Calculated properties

compound, symmetry, case, theory, electron band mass [mₑ]
F4Si, C2/c, "biaxial ε_∥ = +2%, (001) plane", vdW-DF-C09, 0.66